According to a collision-limit estimate on ωB97M-V//PBE0-D3(BJ), the gas-phase reaction InH3(NH2Me) → InH3 + MeNH2 (remark: not checked against measurements) has an upper-limit estimate of log10(k_∞ / s⁻¹) at T = 200 °C of 7.6, an upper-limit estimate of log10(k_∞ / s⁻¹) at T = 300 °C of 9.2 and an upper-limit estimate of log10(k_∞ / s⁻¹) at T = 400 °C of 10.3.
According to LAK on r²SCAN geometries, an O atom (of a hydroxyl; neighbours Zn at 2.05 Å (which has 5 O), Zn at 2.06 Å (4 O), In at 2.37 Å (5 O); H at 0.966 Å; 0.97 Å from the defect) at interstitial H (charge +1; as a hydroxyl; nearest metals Zn at 2.5 Å, Zn at 2.6 Å, In at 2.8 Å, Zn at 2.8 Å and Zn at 2.9 Å) in amorphous InGaZnO_x (In/Ga/Zn molar ratio 1/1/2) (remark: such values missed their lab check; a learned potential made the glass) has a nuclear quadrupole coupling constant C_Q of ¹⁷O of -7.08 MHz and a η (EFG) of 0.26.
According to rev-vdW-DF2//r²SCAN+rVV10, the reaction Al(CH3)3(g) → Al(CH3)2* + CH3* (dissociative adsorption) at the two atoms of one dimer (bare As and bare As) on clean GaAs(001)-β2(2×4) (the dimer is a top one, 2.55 nm² cell) (remark: r2SCAN+rVV10 missed its lab check on barriers; a higher saddle may lie on the way) has an activation energy with respect to the adsorbed reactant of 1.62 eV, a TS energy vs. separated reactants of 0.76 eV and an activation energy for the back reaction of 1.78 eV.
According to HSE06 on r²SCAN+rVV10 geometries, O-deficient, Ba-doped monoclinic Hf0.5Zr0.5O2 (P21/c), 3.12% of cation sites holding Ba and 1.56% of O sites empty for charge neutrality (clamped to the polar phase's (111) plane at +3% biaxial strain, in its own lowest orientation, one quasi-random Zr16Hf15BaO63 cell) (remark: not checked against measurements) has a calculated bandgap energy (counting any defect levels) of 5.40 eV.
At the transition-state theory on r²SCAN+rVV10 level, the reaction O-H* + Hf(NEtMe)4 → O-Hf(NEtMe)3* + HNEtMe (Hf(NEtMe)4 = tetrakis(ethylmethylamido)hafnium) at a full inhibitor layer of acetic acid (bound by AcOH + OH* → C2H3O2* + H2O; 3.4 per nm²), less one molecule per cell, on amorphous SiO2 with 4.1 OH per nm² (1.45 nm² cell, gas at 10 Pa) (remark: not checked against measurements; from a constrained structure, not a true saddle; one patch of a glass that a learned potential made; the separated products may be too high; the slab has a lower form; with estimated vibrations) shows a log10 of net reaction events per site per second at 150 °C, disregarding competing reactions of 1.3, a log10 of net reaction events per site per second at 250 °C, disregarding competing reactions of -0.5 and a log10 of net reaction events per site per second at 350 °C, disregarding competing reactions of -1.7.
At the rev-vdW-DF2//r²SCAN+rVV10 level, the reaction HfI4 → HfI3* + I* at a full inhibitor layer of butanal (bound by butanal → C4H7O* + ½ H2; 4.0 per nm²) on clean W(110) surface (1.48 nm² cell) (remark: not checked against measurements; from a constrained structure, not a true saddle; the inhibitors move aside, over an unknown barrier) shows an apparent activation energy relative to the separated reactants of 1.64 eV, an energy barrier with respect to the adsorbed state of 1.98 eV and a ΔE_TS = E_TS(with inhibitor) − E_TS(without inhibitor), best site on each surface of 6.34 eV.
At the HSE06 (partly with r²SCAN force constants) + T-matrix and Boltzmann transport level, substitutional Nb in diamond (C) (charge -1, 2 unpaired electrons, no free-carrier scattering, 1e20 defects/cm³) (remark: the same calculation in r2SCAN missed its lab check on dopants that give free carriers; leaves out scattering by the defect's spin or reorientation; from a small supercell, whose images affect the defect strongly) shows an average inverse relaxation time for phonon-defect scattering at 4 THz (mass term only) of 2.8 ns⁻¹, an average inverse relaxation time for phonon-defect scattering at 6 THz (mass term only) of 31 ns⁻¹, an average inverse relaxation time for phonon-defect scattering at 8 THz (mass term only) of 450 ns⁻¹, an average inverse relaxation time for phonon-defect scattering at 12 THz (mass term only) of 160 ns⁻¹, an average inverse relaxation time for phonon-defect scattering at 16 THz (mass term only) of 68 ns⁻¹ and an average inverse relaxation time for phonon-defect scattering at 24 THz (mass term only) of 75 ns⁻¹.
According to LAK on r²SCAN geometries, a Ga atom (bonded to 5 O; to 4 O without the defect; 3.82 Å from the defect) at interstitial H (charge -1; as a hydroxyl; nearest metals Ga at 2.4 Å, In at 2.5 Å, In at 2.8 Å, Ga at 2.9 Å and Ga at 3.0 Å) in amorphous In-Ga oxide (In:Ga = 1:2) (remark: such values missed their lab check; a learned potential made the glass; it may ionize in a larger cell; metals trap two of the electrons, and in HSE06 such forms are almost never as stable as charge +1) has a C_Q(⁷¹Ga) of -25.1 MHz.
At the DFT (LDA) level, the tetragonal P42/nmc phase of HfO2 with Mo substituting on 6.25% of the cation sublattice, charge-balanced by vacancies on 3.12% of the cation sites (stress-free, one quasi-random Hf29Mo2O64 cell) (remark: not checked against measurements; the tetragonal cell is distorted, and is tetragonal only on average) shows an average high-frequency dielectric constant ε_∞ of 5.36.
At the harmonic transition-state theory on r²SCAN+rVV10//rev-vdW-DF2 level, surface decomposition of TaH(CH3)3Cl* to Ta(CH3)3Cl* + H* on the Al termination of Al3Ta(110) (remark: the same calculation in rev-vdW-DF2 missed its lab check on barriers) shows a base-10 logarithm of the forward reaction rate constant in s⁻¹ at 200 °C of 7.6, a base-10 logarithm of the forward reaction rate constant in s⁻¹ at 300 °C of 8.6, a base-10 logarithm of the forward reaction rate constant in s⁻¹ at 400 °C of 9.3 and a log10 of the backward rate constant in site⁻¹ s⁻¹ at 300 °C and unit coverages of 9.7.
At the DFT-PBEsol level, HfO2 (polar orthorhombic Pca2₁) doped with Nd on 6.25% of the cation sublattice and charge-balanced by vacancies on 1.56% of O sites ((001) film at -2% biaxial strain, one quasi-random Hf30Nd2O63 cell) (remark: not checked against measurements) shows an a-axis lattice parameter of 5.149 Å, a unit-cell edge b of 4.940 Å and a lattice constant c of 5.151 Å.
At the binary-encounter-Bethe (BEB) theory on Hartree-Fock orbitals with an ωB97M-V threshold level, gaseous CuMe (name: methylcopper) (remark: not checked against measurements; Hartree-Fock's electronic state may differ from DFT's) shows a total electron ionization (EI) cross-section maximum of 6.10 Å² and an electron energy E_max at peak ionization cross section of 100 eV.